Computed values

HfZn2 (space group Fd-3m), on the lattice of HfCo2
functional: r2SCAN
incompressibility: 235 GPa

MnS (manganous sulfide) (space group R-3m)
functional: r2SCAN
max. atomic spin moment m_s: 4.267 Bohr magnetons
observed: MnS (α, Fm-3m): ordered moment 5 μB (for Mn, 4.2 K)

Mg2HfSiO6 (space group R3), +2.4% uniaxial strain along [0001]
functional: PBE
E_strain: 3.707 meV atom⁻¹
σ_uniaxial (tensile > 0): 5.081 GPa

HgS (space group P63/mmc)
functional: r2SCAN+D4
DOS within ~0.2 eV of E_F: 0.178 states/eV per atom
average Fermi velocity: 4.197 10⁵ m/s

Ru3Co5 (space group Pmm2), +1.5% (010) biaxial strain
functional: LDA
volume: 11.3 Å3/atom

TaNbC2 (space group Imma)
functional: rVV10
DOS within ~0.4 eV of E_F: 0.341 states/eV per atom

Fe3Co3Pb2C2 (space group Pmmm)
functional: PBEsol
maximum first-shell Fe–neighbour separation r_max: 1.934 Å

Na6LiAuS4 (space group C2/m)
functional: PBE
m_e*: 0.40 m_e

Ni2GeSi (space group Pmc21), uniaxial [010] strain of -0.5%
functional: PBEsol
maximum first-shell Si–neighbour separation r_max: 2.752 Å
mean transverse normal strain: 0.162 %

In2AlGaSSe3 (space group P3m1), -1.6% uniaxial strain along [1-100]
functional: PBE+D3(BJ)
volume: 25.8 Å3/atom

RuW7 (space group Im-3m)
functional: PBEsol
cell parameter a: 6.277 Å
ρ: 18.64 g cm⁻³
average distance from each atom to its closest neighbor: 2.718 Å
shortest bond length from W to its first coordination sphere: 2.718 Å
maximum first-shell W–neighbour separation r_max: 2.718 Å

Ga3Al3NAs5 (space group Pmm2)
functional: PBE
cell parameter a: 3.930 Å
length of lattice vector b: 3.930 Å
cell parameter along the c axis: 16.55 Å
ρ: 4.410 g cm⁻³
average distance from each atom to its closest neighbor: 2.381 Å

BaFeO3 (space group Pm-3m), strained +1.5% in shear between [001] and [110]
functional: LDA
average distance from each atom to its closest neighbor: 2.090 Å
shortest bond length from Fe to its first coordination sphere: 1.933 Å
maximum first-shell Fe–neighbour separation r_max: 1.933 Å

GdGaAl2O6 (space group Cm)
functional: r2SCAN
max. atomic spin moment m_s: 6.755 Bohr magnetons

YLaAl2O6 (space group R3)
functional: r2SCAN
ρ: 5.335 g cm⁻³
average distance from each atom to its closest neighbor: 2.007 Å
cell parameter a: 5.449 Å
cell parameter along the c axis: 13.72 Å
⟨d_NN⟩ (La site, 6-fold coordination): 2.510 Å

TiMo3C4 (space group C2/m)
functional: PBEsol
cell parameter a: 10.18 Å
length of lattice vector b: 3.034 Å
cell parameter along the c axis: 5.284 Å
ρ: 7.939 g cm⁻³
average distance from each atom to its closest neighbor: 2.138 Å
lattice angle β of the conventional cell: 100.4 deg

SbNb2VO10 (space group Pm)
functional: r2SCAN
m_e*: 1.27 m_e

Fe2GaO4 (space group Imma), +1% (100) biaxial strain
functional: PBEsol
volume: 10.4 Å3/atom

Nb6CP5 (space group P2/m)
functional: PBEsol
ρ: 6.630 g cm⁻³
average distance from each atom to its closest neighbor: 2.370 Å
cell parameter a: 6.124 Å
length of lattice vector b: 3.400 Å
cell parameter along the c axis: 8.713 Å
lattice angle β of the conventional cell: 91.03 deg

VSi3C4 (space group P3m1)
functional: rev-vdW-DF2
E_form: -0.10 eV atom⁻¹

Fe3Ag (space group Pm-3m)
functional: PET-OMat-S (machine-learned potential)
lowest optical phonon frequency at Γ (imaginary shown as negative): 123.1 cm⁻¹

GaAlNBi (space group Pmm2)
functional: LDA
average Fermi velocity: 6.936 10⁵ m/s

MgHfTa2O8 (space group P2)
functional: MACE-MPA-0 (machine-learned potential)
E_form: -3.22 eV atom⁻¹

Si5GeN8 (space group Pm)
functional: PBEsol
m_e*: 0.47 m_e